DFT results

formula	case	theory	remark	reaction energy (electronic) [eV]	reaction Gibbs energy at 200 °C with all gaseous species at partial pressures of 1 bar [eV]	reaction Gibbs energy at 300 °C with all gaseous species at partial pressures of 1 bar [eV]	reaction Gibbs energy at 400 °C with all gaseous species at partial pressures of 1 bar [eV]
the reaction Ir(MeCp)(cod)(g) + 5 HCHO(g) → Ir(s) + 19/6 cyclo[C(CH2)CHCHCHCH](g) + 5 H2O(g)	cod: 1,5-cyclooctadiene	RPBE//rev-vdW-DF2	this method missed its lab check, putting depositions too far uphill	-1.99	-3.67	-4.03	-4.39
the reaction Mo((CH3)3CN)2(N(CH3)2)2(g) + 8 CH3OH(g) → Mo(s) + 2 HN(CH3)2(g) + 8 HCHO(g) + N2(g) + 8 CH4(g)	-	r²SCAN+rVV10//rev-vdW-DF2	this method missed its lab check, putting depositions too far uphill	4.87	-3.08	-4.47	-5.84
the reaction 3 NiCp(NO)(g) + AlCl3(g) + 21/2 H2(g) → Ni3Al(s) + 3 CpH(g) + 3 HCl(g) + 3 NH3(g) + 3 H2O(g)	-	r²SCAN+rVV10//rev-vdW-DF2	this method missed its lab check, putting depositions too far uphill	-9.44	-7.10	-6.94	-6.75
reaction RuH2(PF3)4(g) + 4 O3(g) → Ru(s) + 4 POF3(g) + H2(g) + 4 O2(g)	-	rev-vdW-DF2	this method missed its lab check, putting depositions too far uphill	-14.20	-16.72	-17.24	-17.74
reaction 2 Co(acac)2(g) + 1/2 Si2Cl6(g) + 31/2 H2(g) → Co2Si(s) + 10 C2H4(g) + 3 HCl(g) + 8 H2O(g)	acac: acetylacetonate	rev-vdW-DF2	this method missed its lab check, putting depositions too far uphill	1.61	-0.90	-1.77	-2.57
the reaction TaF5(g) + 13/4 SiH3CH3(g) → TaSi2(s) + 5/4 SiF4(g) + 13/4 H2(g) + 13/4 CH4(g)	-	r²SCAN+rVV10//rev-vdW-DF2	this method missed its lab check, putting depositions too far uphill	-3.95	-5.29	-5.58	-5.87
reaction RhCl(PF3)2(g) + 2 O3(g) → Rh(s) + 2 POF3(g) + 1/2 Cl2(g) + 2 O2(g)	-	r²SCAN+rVV10//rev-vdW-DF2	this method missed its lab check, putting depositions too far uphill	-8.55	-9.34	-9.51	-9.67
gas-to-solid reaction forming one WSi2(s) from WBr5(g) and 9/2 SiH3CH3(g), with 5/2 SiBr2(g), 27/4 H2(g) and 9/2 CH3(g) as by-products	-	optB88-vdW//rev-vdW-DF2	this method missed its lab check, putting depositions too far uphill	9.46	3.55	2.50	1.43
the reaction 3 Rh(Me-amd)(CO)2(g) + 4 SiH3CH3(g) → Rh3Si4(s) + 3 HMe-amd(g) + 2 C2H4(g) + 6 CO(g) + 13/2 H2(g)	HMe-amd: N,N'-dimethylacetamidine, Me-amd: N,N'-dimethylacetamidinate	r²SCAN+rVV10//rev-vdW-DF2	this method missed its lab check, putting depositions too far uphill	1.03	-5.58	-6.83	-8.07
reaction Co(EtCp)2(g) + Si2H6(g) → CoSi2(s) + 2 cyclo[C(CHCH3)CHCHCHCH](g) + 4 H2(g)	-	RPBE//rev-vdW-DF2	this method missed its lab check, putting depositions too far uphill	0.13	-2.61	-3.10	-3.59
reaction NiCp(NO)(g) + 2/3 Si3H8(g) → NiSi2(s) + CpH(g) + 13/6 H2(g) + NO(g)	-	optB88-vdW//rev-vdW-DF2	this method missed its lab check, putting depositions too far uphill	-0.30	-1.72	-1.99	-2.26
reaction 5 Al(CH3CH(CH2)CH3)3(g) + TiCpCl3(g) → Al3Ti(s) + AlCp(g) + AlCl3(g) + 15 CH3C(CH2)CH3(g) + 15/2 H2(g)	-	r²SCAN+rVV10//rev-vdW-DF2	this method missed its lab check, putting depositions too far uphill	12.97	-2.18	-4.86	-7.55
reaction Ni(acac)2(g) + SiH3CH3(g) → NiSi(s) + 1/2 CH2CCHCCH(g) + 3/2 CH3CCH(g) + 4 CO(g) + 6 H2(g)	acac: acetylacetonate	optB88-vdW//rev-vdW-DF2	this method missed its lab check, putting depositions too far uphill	10.24	1.98	0.55	-0.88
reaction Ti(N(CH3)2)3Cp(g) + Si2H6(g) → TiSi2(s) + 3 CH3NCH2(g) + 5/2 C2H4(g) + 2 H2(g)	-	optB88-vdW//rev-vdW-DF2	this method missed its lab check, putting depositions too far uphill	4.07	-0.04	-0.83	-1.62
the reaction 2 Ir(Me-amd)(CO)2(g) + 11 AlH3(N(CH3)3)(g) → Ir2Al9(s) + 2 AlH2(Me-amd)(g) + 11 N(CH3)3(g) + 4 CO(g) + 29/2 H2(g)	Me-amd: N,N'-dimethylacetamidinate	r²SCAN+rVV10//rev-vdW-DF2	this method missed its lab check, putting depositions too far uphill	-4.38	-16.09	-18.32	-20.58
reaction Co(iPr-dad)2(g) + SiCl4(g) → CoSi(s) + 4 CH3CHCH2(g) + 4 HCN(g) + 4 HCl(g)	iPr-dad: 1,4-diisopropyl-1,4-diazabutadiene	RPBE//rev-vdW-DF2	this method missed its lab check, putting depositions too far uphill	6.98	-1.94	-3.57	-5.20
the reaction 5 Al3Sc(s) + [Al(N(CH3)2)3]2(g) → 4 Al4C3(s) + AlN(s) + 5 ScN(s) + 18 H2(g)	-	optB88-vdW//rev-vdW-DF2	this method missed its lab check, putting depositions too far uphill	-13.30	-26.26	-28.09	-29.96
the reaction 27/2 NiSi(s) + NiCp(NO)(g) → 29/4 Ni2Si(s) + 1/4 Si3N4(s) + 1/2 SiO2(s) + 5 SiC(s) + 5/2 H2(g)	-	rev-vdW-DF2	this method missed its lab check, putting depositions too far uphill	-8.32	-9.11	-9.18	-9.25
reaction Cu(dmap)2(g) + 4 AlH3(N(CH3)3)(g) → CuAl2(s) + 2 AlH2(dmap)(g) + 4 N(CH3)3(g) + 4 H2(g)	dmap: 1-dimethylamino-2-propoxide	RPBE//rev-vdW-DF2	this method missed its lab check, putting depositions too far uphill	-4.20	-7.46	-8.08	-8.71
reaction 3 MoO2Cl2(g) + 5 Si2Cl6(g) + 6 H2(g) → Mo3Si(s) + 9 SiCl4(g) + 6 H2O(g)	-	r²SCAN+rVV10//rev-vdW-DF2	this method missed its lab check, putting depositions too far uphill	-5.91	-5.39	-5.46	-5.51
reaction TiCl4(g) + 14/3 Al(CH3)2Cl(g) + 7/2 H2(g) → TiAl(s) + 7/3 Al(CH3)Cl2(g) + 4/3 AlCl3(g) + 7 CH4(g)	-	optB88-vdW//rev-vdW-DF2	this method missed its lab check, putting depositions too far uphill	-3.97	-3.56	-3.58	-3.59
reaction 3 Ir(CH2CHCH2)3(g) + SiH2Cl2(g) → Ir3Si(s) + 9/2 CH3CHCH2(g) + 9/2 CH2CCH2(g) + 2 HCl(g)	-	rev-vdW-DF2	this method missed its lab check, putting depositions too far uphill	1.60	-4.84	-6.07	-7.28
reaction Ni(PF3)4(g) + 1/2 [AlI3]2(g) + 3/2 H2(g) → NiAl(s) + 4 PF3(g) + 3 HI(g)	-	optB88-vdW//rev-vdW-DF2	this method missed its lab check, putting depositions too far uphill	4.05	0.72	0.11	-0.50
reaction 3 IrCp(CO)2(g) + 5 SiH3N(CH3)2(g) → Ir3Si5(s) + 4 CpH(g) + 5 HCN(g) + 6 CO(g) + 31/2 H2(g)	-	RPBE//rev-vdW-DF2	this method missed its lab check, putting depositions too far uphill	10.74	-5.72	-8.57	-11.42
reaction 1/2 [RhCl(CO)2]2(g) + 1/2 [AlCl3]2(g) + 2 H2(g) → RhAl(s) + 2 CO(g) + 4 HCl(g)	-	RPBE//rev-vdW-DF2	this method missed its lab check, putting depositions too far uphill	2.89	0.72	0.30	-0.12
reaction Pt(CH3)2(CO)2(g) + 1/3 Si3H8(g) → PtSi(s) + 2 CO(g) + 4/3 H2(g) + 2 CH3(g)	-	optB88-vdW//rev-vdW-DF2	this method missed its lab check, putting depositions too far uphill	2.60	-0.20	-0.71	-1.21
the reaction 13/15 Al3Ta(s) + TaCl5(g) → 5/3 AlCl3(s) + 14/15 Ta2Al(s)	-	rev-vdW-DF2	this method missed its lab check, putting depositions too far uphill	-2.71	-1.59	-1.38	-1.16
the reaction MoCl4(g) + 3/2 Si2H6(g) → MoSi2(s) + SiCl4(g) + 9/2 H2(g)	-	rev-vdW-DF2	this method missed its lab check, putting depositions too far uphill	-4.67	-5.89	-6.11	-6.34